Computed values

PBEsol (partly with r2SCAN force constants) + T-matrix and Boltzmann transport predicts that a phosphorus atom occupying an oxygen lattice site (PO) in wurtzite beryllium oxide in No. 186 (neutral defect, S = 1/2, concentration 1 × 10²⁰ cm⁻³, directionally averaged) (remark: the same calculation in r2SCAN missed its lab check; leaves out scattering by the defect's spin or reorientation; the change in the bonds probably reaches beyond the atoms calculated; from a small supercell, whose images affect the defect strongly; rough, as an atom is too loosely held to be harmonic) has a lattice thermal conductivity suppression (1 − κL/κL,0) at 300 K of 67 % and an additional thermal resistivity at 300 K of 5.4 m K/kW. ωB97M-V//r2SCAN+rVV10 predicts that HfCl₄ adsorbed at the fluorinated (-111) face of monoclinic ZrO₂, 18.0 F per square nanometre (associative (non-dissociative) adsorption at 0.75 nm⁻²) (remark: not checked against measurements; the surface is metastable, as it has a lower form; a bond of the surface opens) has an electronic adsorption energy ΔE_ads, exothermic negative of -0.95 eV. ωB97M-V/SMD//B3LYP-D4 with no outer waters predicts that the aqueous conversion of [Hf(C6H5O7)(OH)3]²⁻ (distorted octahedral, singlet, ligand bound by 1 alcohol OH and 2 carboxyl O, protonated at coordinated alcohol O) to [Hf(C6H5O7)(OH)3(H2O)]²⁻ (octahedral, singlet, ligand bound by 1 alcohol O and 1 carboxyl O, protonated at carboxyl O) (balanced by liquid water; ligand, in any protonation state: citrate) (remark: not checked against measurements) has a ΔG°(25 °C) of 29.3 kJ/mol. PBEsol on r2SCAN+rVV10 geometries predicts that O_N substitutional defect at the 180° DW on (21-30) in wz-AlN (IDB* with kinks every 2½ cells, wall stepping by motion of these kinks, +2% biaxial strain perpendicular to the polar axis, charge state +1, one defect per 82 Å² of wall area) (remark: not checked against measurements; uncorrected for its images' field, which can attract the wall) has an energy of attraction between the defect and the domain wall (negative if they repel) of 0.117 eV and a defect energy offset between the two domains, magnitude of 0.000 eV. transition-state theory on r2SCAN+rVV10 predicts that one H2O molecule in OSG (SiCOH) with a Si-CH₂-Si to Si-O-Si ratio of 1:3 (Si₃₂C₁₆O₄₈H₃₂ cell) (at the bottleneck of one simulation cell, centered 1.75 Å from the nearest atom of the unperturbed glass, shortest guest–host contact H···O 1.89 Å) (remark: not checked against measurements; the glass is a bond-switching model; may hold only below about 10^4 Pa; uncertain by an order of magnitude or more; a real film may be far more permeable) has a log10 permeability coefficient (mol m⁻¹ s⁻¹ Pa⁻¹) for that cell at 25 °C, dilute gas of -13.0. r2SCAN ΔSCF predicts that the silicon–aluminum complex (SiN–AlSi) in beta-silicon nitride (charge +2, on the N site with 3 Si at 1.73 Å, atom: Al with 4 N at 1.80 to 2.07 Å, part of the defect) (remark: such values missed their lab check, which had only other elements) has an Al 2p core-level shift with respect to Al_Si in the -1 charge state of 3.14 eV, an initial-state Al 2p binding-energy shift with respect to the Al_Si defect with charge -1 of 3.34 eV and a final-state screening term in ΔEB(Al 2p) relative to Al_Si(q = -1) of -0.20 eV. transition-state theory on HSE06-D3(BJ)//r2SCAN+rVV10 gives the reaction O-H* + MoO2Br2 → O-MoO2Br* + HBr on OH-terminated amorphous Al₂O₃ (7.2 OH nm⁻²) (10 Pa gas pressure, 1.11 nm² cell) (remark: r2SCAN+rVV10 missed its lab check on sticking probabilities; includes a surface proton's move; one patch of a glass that a learned potential made; other bonds change too; the slab has a lower form) a base-10 logarithm of the per-site net rate in s⁻¹ at 150 °C, assuming no competing reactions of 4.2, a base-10 logarithm of the per-site net rate in s⁻¹ at 250 °C, assuming no competing reactions of 4.1, a base-10 logarithm of the per-site net rate in s⁻¹ at 350 °C, assuming no competing reactions of 4.1 and a base-10 logarithm of the per-site net rate in s⁻¹ at 450 °C, assuming no competing reactions of 4.1. RPBE//r2SCAN+rVV10 predicts that the etch step (*Si)(*SiF)2SiF + H(g) → (*SiF)2SiHF + *Si• (H• breaking the Si-Si back bond) on (110)-oriented silicon in which every top surface atom carries one F atom (supercell cross-section 1.25 nm²) (remark: not checked against measurements) has an energy of reaction (infinitely separated reactants to product) of -0.81 eV.